scalar-relativistic CCSD(T) run on S–Ca pair (neutral atoms, isolated), lowest-energy electronic solution found, vs. two non-interacting atoms (remark: not checked against measurements) finished: interaction potential at an internuclear distance of 0.45 Å = 997.0 eV, interaction potential at an internuclear distance of 0.5 Å = 750.0 eV, interaction potential at an internuclear distance of 0.6 Å = 458.0 eV, interaction potential at an internuclear distance of 0.7 Å = 301.4 eV, interaction potential at an internuclear distance of 0.8 Å = 199.8 eV, interaction potential at an internuclear distance of 0.9 Å = 128.5 eV
scalar-relativistic LDA run on Ne–Sn pair (neutral atoms, isolated), lowest-energy electronic solution found, vs. two non-interacting atoms (remark: not checked against measurements) finished: interaction potential at an internuclear distance of 0.2 Å = 9110.6 eV, interaction potential at an internuclear distance of 0.25 Å = 5601.2 eV, interaction potential at an internuclear distance of 0.3 Å = 3685.5 eV, interaction potential at an internuclear distance of 0.35 Å = 2567.6 eV, interaction potential at an internuclear distance of 0.4 Å = 1845.4 eV, interaction potential at an internuclear distance of 0.45 Å = 1337.6 eV
scalar-relativistic r2SCAN run on an isolated pair of neutral Ge and Tc atoms, lowest electronic state found, relative to the separate atoms (remark: not checked against measurements) finished: interaction potential at an internuclear distance of 0.3 Å = 8673.0 eV, interaction potential at an internuclear distance of 0.35 Å = 5818.5 eV, interaction potential at an internuclear distance of 0.4 Å = 4030.2 eV, interaction potential at an internuclear distance of 0.45 Å = 2904.7 eV, interaction potential at an internuclear distance of 0.5 Å = 2123.5 eV, interaction potential at an internuclear distance of 0.6 Å = 1112.5 eV
scalar-relativistic r2SCAN run on B–Sb pair (neutral atoms, isolated), lowest-energy electronic solution found, vs. two non-interacting atoms (remark: not checked against measurements) finished: interaction potential at an internuclear distance of 0.4 Å = 1016.0 eV, interaction potential at an internuclear distance of 0.45 Å = 753.6 eV, interaction potential at an internuclear distance of 0.5 Å = 567.3 eV, interaction potential at an internuclear distance of 0.6 Å = 325.9 eV, interaction potential at an internuclear distance of 0.7 Å = 191.8 eV, interaction potential at an internuclear distance of 0.8 Å = 117.1 eV
scalar-relativistic CCSD(T) run on Mg–Pt pair (neutral atoms, isolated), lowest-energy electronic solution found, vs. two non-interacting atoms (remark: not checked against measurements; lacks spin-orbit coupling, which matters here) finished: interaction potential at an internuclear distance of 1.6 Å = 5.866 eV, interaction potential at an internuclear distance of 1.8 Å = 0.726 eV, interaction potential at an internuclear distance of 2 Å = -1.391 eV
scalar-relativistic ωB97M-V run on Cl–Hg pair (neutral atoms, isolated), lowest-energy electronic solution found, vs. two non-interacting atoms (remark: not checked against measurements) finished: interaction potential at an internuclear distance of 0.3 Å = 7932.8 eV, interaction potential at an internuclear distance of 0.35 Å = 5347.1 eV, interaction potential at an internuclear distance of 0.4 Å = 3715.5 eV, interaction potential at an internuclear distance of 0.45 Å = 2637.9 eV, interaction potential at an internuclear distance of 0.5 Å = 1917.3 eV, interaction potential at an internuclear distance of 0.6 Å = 1082.6 eV
scalar-relativistic PBE0 run on Li–Tc pair (neutral atoms, isolated), lowest-energy electronic solution found, vs. two non-interacting atoms (remark: not checked against measurements) finished: interaction potential at an internuclear distance of 0.1 Å = 8804.5 eV, interaction potential at an internuclear distance of 0.125 Å = 6072.3 eV, interaction potential at an internuclear distance of 0.15 Å = 4392.6 eV, interaction potential at an internuclear distance of 0.2 Å = 2566.5 eV, interaction potential at an internuclear distance of 0.25 Å = 1667.0 eV, interaction potential at an internuclear distance of 0.3 Å = 1142.4 eV
scalar-relativistic ωB97M-V run on an isolated pair of neutral Ca and Ba atoms, lowest electronic state found, relative to the separate atoms (remark: not checked against measurements) finished: interaction potential at an internuclear distance of 0.7 Å = 634.4 eV, interaction potential at an internuclear distance of 0.8 Å = 409.2 eV, interaction potential at an internuclear distance of 0.9 Å = 277.2 eV, interaction potential at an internuclear distance of 1 Å = 191.5 eV, interaction potential at an internuclear distance of 1.1 Å = 131.3 eV, interaction potential at an internuclear distance of 1.2 Å = 91.15 eV
scalar-relativistic ωB97M-V run on Li–Sc pair (neutral atoms, isolated), lowest-energy electronic solution found, vs. two non-interacting atoms (remark: not checked against measurements) finished: interaction potential at an internuclear distance of 0.7 Å = 75.91 eV, interaction potential at an internuclear distance of 0.8 Å = 50.16 eV, interaction potential at an internuclear distance of 0.9 Å = 32.82 eV, interaction potential at an internuclear distance of 1 Å = 21.33 eV, interaction potential at an internuclear distance of 1.1 Å = 13.92 eV, interaction potential at an internuclear distance of 1.2 Å = 9.235 eV
scalar-relativistic CCSD(T) run on Nb–Rh pair (neutral atoms, isolated), lowest-energy electronic solution found, vs. two non-interacting atoms (remark: not checked against measurements) finished: interaction potential at an internuclear distance of 0.45 Å = 3679.5 eV, interaction potential at an internuclear distance of 0.5 Å = 2667.7 eV, interaction potential at an internuclear distance of 0.6 Å = 1514.5 eV, interaction potential at an internuclear distance of 0.7 Å = 899.8 eV, interaction potential at an internuclear distance of 0.8 Å = 529.2 eV, interaction potential at an internuclear distance of 0.9 Å = 308.6 eV
scalar-relativistic PBE0 run on Pd–Sn pair (neutral atoms, isolated), lowest-energy electronic solution found, vs. two non-interacting atoms (remark: not checked against measurements) finished: interaction potential at an internuclear distance of 1.4 Å = 43.95 eV, interaction potential at an internuclear distance of 1.5 Å = 27.22 eV, interaction potential at an internuclear distance of 1.6 Å = 16.30 eV, interaction potential at an internuclear distance of 1.8 Å = 4.510 eV, interaction potential at an internuclear distance of 2 Å = -0.240 eV, interaction potential at an internuclear distance of 2.2 Å = -1.906 eV
scalar-relativistic ωB97M-V run on P–Co pair (neutral atoms, isolated), lowest-energy electronic solution found, vs. two non-interacting atoms (remark: not checked against measurements) finished: interaction potential at an internuclear distance of 0.2 Å = 7738.1 eV, interaction potential at an internuclear distance of 0.25 Å = 4902.7 eV, interaction potential at an internuclear distance of 0.3 Å = 3200.4 eV, interaction potential at an internuclear distance of 0.35 Å = 2172.0 eV, interaction potential at an internuclear distance of 0.4 Å = 1514.1 eV, interaction potential at an internuclear distance of 0.45 Å = 1084.3 eV